First-principles data

cubic TaC [Fm-3m], Br_i diffusion, at rest Br takes a site of C and pushes that atom out, under 1 bar of Br2, as if the solution stayed dilute and no compound formed by r²SCAN + harmonic transition-state theory (remark: not checked against measurements; the small cell strains the interstitial, raising its energy; the small cell strains the saddle, raising its energy; a lower path may have been missed) -> base-10 logarithm of the permeability in atoms per meter per second at 100 °C -186.6, base-10 logarithm of the permeability in atoms per meter per second at 400 °C -95.8, base-10 logarithm of the permeability in atoms per meter per second at 800 °C -53.7
bare θ-TaN(0001), ending in Ta, surface Ta atom (bonded to H and 3 N, and to C and Si of the adsorbate; 0.1 Å above the adsorbate-free surface's top heavy atom) beside reacted SiMe3(NMe2) (split into C4H12NSi (on Ta), CH2 (on Ta) and H (on Ta)), coverage 1.12 per nm² by RPBE ΔSCF on r²SCAN+rVV10 geometries (remark: its lab check passed, but had no case like this; the surface is metastable, as it has a lower form; other products may be lower) -> ΔBE(Ta 4f7/2) vs. the substrate peak -0.73 eV